Computed values

At the DFT-HSE06 level, Co2 Ga2 Se5 (P-3m1) (at 4.5 GPa) (remark: doubtful) shows a density of states N(E) averaged over approximately EF ± 0.2 eV of 0.142 states/eV per atom.
According to MS-PBEl, Nb1 P1 Se2 Sr1 (P4/mmm) (remark: doubtful) has a density of states N(E) averaged over approximately EF ± 0.2 eV of 0.375 states/eV per atom.